Compound	Space group	System	Method	Lowest optical phonon at the zone centre (negative if imaginary) [cm⁻¹]
LaYInZn	F-43m, No. 216	-	PBEsol	91.13
GePbS4	I-4, No. 82	-	PET-MAD-S 1.6 (machine-learned potential)	72.15
HfSn2S2Se4	P3m1, No. 156	-	r2SCAN+rVV10	18.10
Ag4SnSb	P4/mmm	+0.5% biaxial strain in the (110) plane	r2SCAN	39.17
ScZrTaO6	P42nm, No. 102	-2.4% biaxial strain in the (001) plane	MACE-MPA-0+D3(BJ) (machine-learned potential)	51.60
Sb4S3SeTe2	R3m, No. 160	-	PET-MAD-S 1.6+D3(BJ) (machine-learned potential)	20.25
SrAg2Zn2	I4/mmm	-	WC	46.46
MgPtCu2	P4/mmm	-	PET-OMat-S (machine-learned potential)	142.8
YNaSTe	R3m	on the lattice of YInSTe	PET-MAD-S 1.6 (machine-learned potential)	68.89
Sr2Pt2Sn	Immm, No. 71	-	PET-OMat-S (machine-learned potential)	57.63
beta-PdCu	-	-0.5% biaxial strain in the (111) plane	r2SCAN	211.0
VMo4	R-3m, No. 166	-	r2SCAN	212.8
Ti3Cu	Pm-3n, No. 223	-	LDA	129.2
TaW3	P4/mmm, No. 123	-	PBEsol	147.2
Cu2Ga3	P-3m1	+2.25% uniaxial strain along [0001]	optB88-vdW	73.52
La2Ga2O2Se3S	Pmc21, No. 26	-	SevenNet-0 (machine-learned potential)	41.62